DFT results

With WC, we obtain for TiPd (P4/mmm) a calculated band-gap energy of 0.00 eV.
Calculations on the (1 0 1) surface of IrNiSn4 (P4/mmm) (14.5 Å thick film) with PBEsol yield a density of states within about 0.2 eV of the Fermi energy of 0.335 states/eV per atom.
Calculations on Hg3S2Te (Cc) with Stillinger-Weber (force field) yield an average volume per atom of 27.7 A^3/atom.
With r2SCAN+SOC, we obtain for the (100) surface of WPd3 (Pmmn) (4.5 Å film) (remark: doubtful: it includes the strain energy of another functional's geometry) a surface energy γ of 1.88 J/m2.
With OFR2, we obtain for the (1 0 0) surface of MgNi2P2 (I4/mmm) (7.6 Å thick film) (remark: doubtful: it includes the strain energy of another functional's geometry) a surface energy γ of 1.16 J/m2.
Calculations on Al substituting for Si (site 2 of 5) in Ge6Si5C (Pm) (1 in 10) with r2SCAN yield a density of states within about 0.4 eV of the Fermi energy of 0.140 states/eV per atom.
Calculations on Ca4Pd2N (I4/mmm) with PET-OMat-S (machine-learned potential) yield an isotropic shear modulus μ (Hill approximation) of 21.05 GPa, a Hill Young's modulus E_H of 55.18 GPa, a C11 of 93.12 GPa, a C12 of 20.92 GPa, a C13 of 31.71 GPa and a C33 of 82.06 GPa.
Calculations on Sr2CrNbO6 (C2/m) with TASK (remark: not the ground state) yield a maximum spin magnetic moment on a single atom of 2.946 μB.
Calculations on a (100) film of NiAu2In (about 8 Å thick ({110} on the underlying tetragonal axes), with Sn for the outermost In) with HSEsol yield a calculated band-gap energy of 0.00 eV.
Calculations on a neutral Ca-on-Al antisite (site 1 of 5) in Ca2AgAl7 (P4mm) (40-atom cell) with LDA yield a density of states within about 0.4 eV of the Fermi energy of 0.316 states/eV per atom.
With rev-vdW-DF2, we obtain for PdAgBr6 (C2/m) a density of states within about 0.4 eV of the Fermi energy of 0.489 states/eV per atom.
With r2SCAN+D3(BJ), we obtain for HfZrTiS2Se4 (P-1) an average volume per atom of 23.3 A^3/atom.
With PBEsol, we obtain for Ti at the Mo position (next to 5 Ge and 4 Si) in TaMo3Si2Ge6 (Pm) (1 out of 6) a density of states within about 0.4 eV of the Fermi energy of 0.361 states/eV per atom.
With optB88-vdW, we obtain for the (0 1 0) surface of RbGeF2Cl (P2_1/m) (9.0 Å thick film) (remark: doubtful: it includes the strain energy of another functional's geometry) a surface energy γ of 0.27 J/m2.
With r2SCAN, we obtain for the (1 0 0) surface of Sc2ZrIn (I-4m2) (8.7 Å thick film) a density of states within about 0.2 eV of the Fermi energy of 1.327 states/eV per atom.
Calculations on a neutral O monovacancy in copper(II) aluminate spinel (supercell of 28 atoms) with r2SCAN yield a density of states within about 0.4 eV of the Fermi energy of 0.304 states/eV per atom, a spin polarisation near the Fermi level of -87.24 %, a total magnetic moment per cell of 2 μB and a maximum spin magnetic moment on a single atom of 0.497 μB.
Calculations on B at the Si position (site 6 of 6) in Si2CGe (Pmm2) (1 out of 24) with r2SCAN+rVV10 yield a density of states within about 0.4 eV of the Fermi energy of 0.109 states/eV per atom.
With optPBE-vdW, we obtain for MgCu2SiS2TeSe (Cm) an isotropic shear modulus μ (Hill approximation) of 23.72 GPa, a Hill Young's modulus E_H of 62.65 GPa, a highest Γ-point phonon frequency of the simulation cell of 416.4 cm-1, a polycrystalline Poisson's ratio ν (Hill average) of 0.321, an aggregate compressional wave velocity V_P of 4.630 km/s and a transverse elastic wave velocity in the polycrystal of 2.378 km/s.
Calculations on a neutral Ga monovacancy (site 2 of 3) in Ga2AlP3 (P-4m2) (supercell of 48 atoms) with r2SCAN+D3(BJ)-ATM (remark: doubtful) yield a total magnetic moment per cell of 0.169 μB and a maximum spin magnetic moment on a single atom of 0.025 μB.
With TM, we obtain for the (1 0 0) surface of CaPtH4 (Immm) (11.6 Å thick film) an IP of 5.38 eV.
Calculations on the (0 0 1) surface of Au8AgIn2 (Immm) (5.9 Å thick film) with WC (remark: doubtful: it includes the strain energy of another functional's geometry) yield a surface energy γ of 1.25 J/m2.
Calculations on Y2TiMnGa2B (Cm) with MACE-MPA-0 (machine-learned potential) yield a transverse elastic wave velocity in the polycrystal of 2.383 km/s and a Debye temperature from elastic constants of 297.5 K.
Calculations on the (0 1 0) surface of NbW4Mo (Cmm2) (13.4 Å thick film) with r2SCAN yield a WF of 4.73 eV.
With SevenNet-0 (machine-learned potential), we obtain for Cd4Al3GaBi4Te4 (R3m) a C44 of 9.37 GPa, a highest Γ-point phonon frequency of the simulation cell of 253.0 cm-1, a CdGaBiTe–CdAlBiTe mixing energy (R3m endmembers as reference) of -0.920 meV per atom, a polycrystalline Poisson's ratio ν (Hill average) of 0.364, an aggregate compressional wave velocity V_P of 2.916 km/s and a transverse elastic wave velocity in the polycrystal of 1.349 km/s.